First-principles data

## Hg1 S3 Zn2 in P3m1, no. 156
WC results
remark: doubtful: it includes the strain energy of another functional's geometry
formation energy: -0.58 eV/atom